Simulation summary

ZrHfPd2Si4 (Pm) / DFT-PBEsol / mean distance between the hafnium site and the 7 closest atoms 2.685 Å